thermal ALD of Mo on Mo(110) from MoHCp(CO)3, then O2, then H2, doses: 10 Pa for 2 s then 100 Pa for 10 s then 100 Pa for 10 s, with 5 s purges | a mean-field microkinetic model on r2SCAN+rVV10//rev-vdW-DF2 (worse than guessing on published processes) (remark: this model missed its lab check; the model has no sink for the precursor's carbon, so any that stays limits growth; saturation is unsure, as dense layers rebuild the surface; self-limited growth) | net Mo growth per cycle (400 °C) 4.9 atoms/nm²
thermal atomic layer deposition of Mo3Si from MoI4, followed by SiH4 and then H2, on the Si-terminated Mo3Si(110) surface, doses: 10 Pa for 2 s then 100 Pa for 10 s then 100 Pa for 10 s, with 5 s purges | a mean-field microkinetic model on RPBE//rev-vdW-DF2 (worse than guessing on published processes) (remark: this model missed its lab check; growth from the precursor alone may be false; some by-products' volatility is assumed; self-limited growth, off the film's composition) | net Mo growth per cycle (100 °C) 3.9 atoms/nm² | net Si growth per cycle (100 °C) 7.7 atoms/nm²
thermally activated (plasma-free) ALD of MoSi2 on tetragonal MoSi2(112) with Si termination, exposures in the order MoF5, SiHCl3, H2, doses: 10 Pa for 2 s then 100 Pa for 10 s then 100 Pa for 10 s, with 5 s purges | a mean-field microkinetic model on optB88-vdW//rev-vdW-DF2 (worse than guessing on published processes) (remark: this model missed its lab check; growth from the precursor alone may be false; saturation is unsure, as dense layers rebuild the surface; unlimited, CVD-like growth from an endless supply of gas, off the film's composition; the outcome rests on a by-product's vapour pressure, which is very unsure) | net Mo growth per cycle (200 °C) 640 atoms/nm² | net Si growth per cycle (200 °C) 0.00 atoms/nm²